Computed values

- ordered Mg0.5Cd0.5P2 (No. 22): r2SCAN+rVV10 net spin moment 0.00 μB per atom
- Sc2HfTaCN3 (No. 99): DFT-r2SCAN net spin moment 0.00 μB per atom
- Cu4Ti11S24 (copper titanium sulfide) (No. 148): DFT-HSE06 net spin moment 0.00 μB per atom
- LiAlGe3 (lithium aluminum germanide) (No. 62): HSE06+D3 net spin moment 0.00 μB per atom
- Ba4Bi3TeO12 (R-3): r2SCAN+rVV10 net spin moment 0.00 μB per atom
- Na4GaVO4 (sodium gallium vanadium oxide) (No. 166): DFT-r2SCAN net spin moment 0.00 μB per atom
- delafossite LaCuO2 (R-3m): DFT-r2SCAN net spin moment 0.00 μB per atom
- WO3 (Aea2): DFT-HSE06 net spin moment 0.00 μB per atom
- Se8S (No. 13): r2SCAN+rVV10 net spin moment 0.00 μB per atom
- Y2InH (yttrium indium hydride) (No. 129): DFT-r2SCAN (remark: the magnetic order is undecided) net spin moment 0.07 μB per atom
- CoNi3Si8 (cobalt nickel silicide) (No. 12): DFT-r2SCAN net spin moment 0.00 μB per atom
- Pd8SiS (No. 81): DFT-PBEsol net spin moment 0.00 μB per atom
- La3Zn2N3 (lanthanum zinc nitride) (No. 139): DFT-r2SCAN net spin moment 0.00 μB per atom
- BaAuO2 (P4/mmm): DFT-r2SCAN net spin moment 0.00 μB per atom
- SrSeF (No. 12): r2SCAN+U net spin moment 0.00 μB per atom
- K2TlY2ScS6 (No. 12): B3LYP net spin moment 0.00 μB per atom
- CaSiP2 (No. 122): LAK net spin moment 0.00 μB per atom
- Li3PbBi3Te7 (lithium lead bismuth telluride) (No. 146): DFT-r2SCAN net spin moment 0.00 μB per atom
- ReAlSi (rhenium aluminum silicide) (No. 43): DFT-r2SCAN net spin moment 0.00 μB per atom
- intermetallic CoNi4Be8 (No. 121): DFT-r2SCAN net spin moment 0.00 μB per atom
- AlSiS3 (No. 148): HSE06+D3 net spin moment 0.00 μB per atom
- YAg3 (Pmmn): DFT-r2SCAN net spin moment 0.00 μB per atom
- rhombohedral antimony(III) telluride: r2SCAN+D4 net spin moment 0.00 μB per atom
- FeCo3 (Fm-3m): DFT-r2SCAN net spin moment 2.14 μB per atom
- intermetallic TaW6 (No. 166): r2SCAN+D4 net spin moment 0.00 μB per atom
- AcAl2N3 (actinium aluminum nitride) (No. 36): DFT-r2SCAN net spin moment 0.00 μB per atom
- CoSn-type PtTl: DFT-r2SCAN net spin moment 0.00 μB per atom
- SbAs2Se6 (C2/c): r2SCAN+rVV10 net spin moment 0.00 μB per atom
- Ni3Be2Si4 (nickel beryllium silicide) (No. 44): DFT-r2SCAN net spin moment 0.00 μB per atom
- As2TeS (Imm2): r2SCAN+rVV10 net spin moment 0.00 μB per atom
- InP6N11 (No. 8): DFT-HSE06 net spin moment 0.00 μB per atom
- Tl2SnTeS2 (No. 63): r2SCAN+rVV10 net spin moment 0.00 μB per atom